First-principles data

r²SCAN+rVV10 predicts that the reaction NH2* + CF3COOH → O2CCF3* + NH3 on amorphous Si3N4 with 4.3 NH2 and 4.3 NH per 100 Å² of surface (lateral cell area: 1.16 nm²) (remark: this method missed its lab check on barriers; its edge-sharing tetrahedra may be unusually reactive; one patch of a glass that a learned potential made; the slab has a lower form) has an E_TS − E_IS, with the adsorbed state as initial state (IS) of 0.60 eV, an energy of the transition state with respect to the separated reactants of -0.36 eV and a maximum activation energy from any minimum along the reaction path of 0.84 eV.